## Zn₃S₂Se (112̄0) surface [P3m1, #156], 7.7 Å thick layer
HSE06@PBE results
electron affinity: 3.34 eV

## Ga₅P₂Sb₃ (100) surface [Imm2, #44], 4.1 Å thick layer
r2SCAN results
surface energy: 0.49 J/m²

## Mg-Zr-Pt-Ag compound MgZrPtAg [F4̄3m, #216], (110) surface plane, 4.6 Å thick layer
mBEEF results
remark: doubtful: it includes the strain energy of another functional's geometry
surface energy: 1.25 J/m²

## Mg-Ir-Cu compound Mg₂IrCu₃ [R3̄m, #166], neutral Ir antisite on the Mg site (IrMg), 24-atom supercell, elemental reference states
MACE-MPA-0 (machine-learned potential) results
formation energy: 1.39 eV

## K₄H₃F [I4/mmm, #139], neutral H monovacancy (VH) (site 2 of 2), 32 atoms per supercell
PBEsol+D3(BJ) results
net spin moment of the cell: 1 μB
largest spin moment on one atom: 0.016 μB

## TiAl6 [C2/m], neutral Ti vacancy, 56-atom cell, Ti-rich
HSE06 results
remark: doubtful: it includes the strain energy of another functional's geometry
formation energy: 1.87 eV

## Cu2HgSnTe4 [I-42m]
B3PW91 results
remark: doubtful
calculated widest gap near the Fermi level: 0.586 eV
calculated gap between filled and empty levels: 0.586 eV

## hafnium zirconium zinc oxide (HfZr₂ZnO) [Cmc2₁, #36]
r2SCAN results
mean distance from Hf to its 2 nearest neighbours: 2.245 Å

## Sn₃AuCuAg₂Pd₅ [Cm, #8]
PET-MAD-S 1.6 (machine-learned potential) results
transverse speed of sound in a polycrystal: 1.448 km/s
elastic Debye temperature: 190.3 K

## barium copper oxide (Ba₃Cu₂O₅) [Immm, #71], (010) surface plane, 6.1 Å thick layer
MACE-MPA-0 (machine-learned potential) results
surface energy: 0.70 J/m²

## TaHf₂S₅Te [Cm, #8], two-dimensional structure, 2 ML
LDA results
density of states within about 0.2 eV of the Fermi level: 0.359 states/eV per atom

## Nb₄B₂SnS (112̄0) surface [P6̄m2, #187], 4.9 Å thick layer
PBEsol results
surface energy: 2.65 J/m²

## AlGa3N2PSb [Imm2]
PET-OMat-S (machine-learned potential) results
shear modulus (Hill average): 47.42 GPa
Young's modulus (Hill average): 120.0 GPa
highest zone-centre vibration of the computed cell: 592.4 cm⁻¹
energy of mixing from Ga4N2PSb and Al4N2PSb in the Amm2 structure: 3.638 meV/atom
Poisson's ratio (Hill average): 0.266
longitudinal speed of sound in a polycrystal: 5.478 km/s

## Zr-Au-Ga-Sn compound ZrAuGaSn [Pmmm, #47], neutral Ga antisite on the Au site (GaAu), 32-atom supercell, elemental reference states
HSE06 results
remark: doubtful: it includes the strain energy of another functional's geometry
formation energy: 0.29 eV

## SnTeS₄, two-dimensional structure
LDA results
electron affinity: 5.43 eV

## Sr2TiCrO6 [Fm-3m], neutral Li interstitial, 40-atom cell, from the pure elements
r2SCAN results
remark: doubtful: it includes the strain energy of another functional's geometry
formation energy: -0.40 eV